Calculated properties

Q: What does PBE0-D3(BJ)/SMD//B3LYP-D4 give for the cleavage of the Hf–O bond by H$_{2}$SO$_{4}$ in water for the Hf(OH)$_{3}$-OHf(OH)$_{3}$ cluster model of HfO$_{2}$ (1 M pre-complexed etchant, +3 explicit H2O, new metal-ligand bond forms first) (remark: this method missed its lab check; the change with temperature is unreliable; the metal has fewer neighbors than in many solids, so may react far more easily than its film; the metal may hold too few waters; ωB97M-V's barriers on metals are below measured ones; forms with a further bridge, which can be much lower, were left out)?
A: The log10 of the pseudo-first-order Eyring rate constant per bond in s⁻¹ at 80 °C and 1 mol/L preassociated etchant is 5.3 and the log10 of the pseudo-first-order Eyring rate constant per bond in s⁻¹ at 160 °C and 1 mol/L preassociated etchant is 6.7.

Q: What does LC-ωPBE-D3(BJ)/SMD//B3LYP-D4 give for the wet-etch step in which aqueous F⁻ breaks the Zr-N bond of Zr(OH)$_{3}$-NHZr(OH)$_{3}$ (a surface cluster model of surface-oxidized zirconium nitride) (3 additional explicit H₂O, etchant at 1 mol L⁻¹, path starting with binding of the new group at the metal center) (remark: this method missed its lab check; the change with temperature is unreliable; the metal has fewer neighbors than in many solids, so may react far more easily than its film; the metal may hold too few waters; ωB97M-V's barriers on metals are below measured ones; forms with a further bridge, which can be much lower, were left out)?
A: The per-bond log10 TST rate (rate in s⁻¹) for 1 M etchant at T = 80 °C is 3.8.

Task: estimate the ωB97M-V/C-PCM//B3LYP-D4 result for the aqueous cleavage of the Ge-O bond of Ge(OH)3-OSiH3 (a cluster model of SiGe's oxide) by H2O2 (keeping its O-O bond) (extra explicit waters: 3, etchant: 1 M, mechanism: associative) (remark: this method missed its lab check; the change with temperature is unreliable).
Answer: per-bond log10 TST rate (rate in s⁻¹) for 1 M etchant at T = 80 °C 0.1

Q: What does r2SCAN-D4/SMD//B3LYP-D4 give for neutral Ge–Si bond hydrolysis in GeH$_{3}$–SiH$_{3}$ (SiGe cluster model) in water (3 additional explicit water molecules, pure water, direct pathway without an adduct) (remark: this method missed its lab check; the change with temperature is unreliable; ωB97M-V's barriers for Ge and SiGe are far above those from measured etch rates)?
A: The log10 of the pseudo-first-order Eyring rate constant per bond in s⁻¹ at 80 °C in pure water is -17.1 and the log10 of the pseudo-first-order Eyring rate constant per bond in s⁻¹ at 160 °C in pure water is -12.8.

Q: What does LC-ωPBE-D3(BJ)/SMD//B3LYP-D4 give for the aqueous cleavage of the Al-O bond of Al(OH)F(H2O)-OAl(OH)2(H2O) (a cluster model of Al2O3) by H3PO4 (3 further explicit waters, etchant at 1 mol/L, a path on which the metal first binds the new group) (remark: this method missed its lab check; the change with temperature is unreliable; the metal has fewer neighbors than in many solids, so may react far more easily than its film; the metal may hold too few waters; ωB97M-V's barriers on metals are below measured ones; forms with a further bridge, which can be much lower, were left out)?
A: The per-bond log10 TST rate (rate in s⁻¹) for 1 M etchant at T = 80 °C is 6.3 and the per-bond log10 TST rate (rate in s⁻¹) for 1 M etchant at T = 160 °C is 7.7.

Q: What does ωB97M-V/C-PCM//B3LYP-D4 give for F⁻-mediated splitting of GeH$_{2}$(OH)-SnH$_{3}$ (GeSn model cluster) at its Ge–Sn bond under aqueous conditions (3 additional explicit water molecules, 1 M etchant, direct pathway without adduct formation) (remark: this method missed its lab check; the change with temperature is unreliable)?
A: The per-bond log10 TST rate (rate in s⁻¹) for 1 M etchant at T = 80 °C is -5.3.

Task: estimate the PBE0-D3(BJ)/SMD//B3LYP-D4 result for H$_{3}$PO$_{4}$-induced Si–O bond scission in Si(CH$_{3}$)(OH)$_{2}$–OSi(OH)$_{3}$ (low-k OSG cluster model) in water (extra explicit waters: 3, etchant: 1 M, mechanism: associative) (remark: this method missed its lab check; the change with temperature is unreliable).
Answer: per-bond log10 TST rate (rate in s⁻¹) for 1 M etchant at T = 80 °C -1.1 and per-bond log10 TST rate (rate in s⁻¹) for 1 M etchant at T = 160 °C -0.7

Task: estimate the PBE0-D3(BJ)/SMD//B3LYP-D4 result for neutral Sn–O bond hydrolysis in Sn(OH)$_{3}$–OSn(OH)$_{3}$ (SnO$_{2}$ cluster model) in water (hydrolysis in pure water, 4 additional explicit water molecules) (remark: this method missed its lab check; the change with temperature is unreliable; the metal has fewer neighbors than in many solids, so may react far more easily than its film; the metal may hold too few waters; ωB97M-V's barriers on metals are below measured ones; forms with a further bridge, which can be much lower, were left out).
Answer: log10 of the pseudo-first-order Eyring rate constant per bond in s⁻¹ at 80 °C in pure water 7.0 and log10 of the pseudo-first-order Eyring rate constant per bond in s⁻¹ at 160 °C in pure water 8.0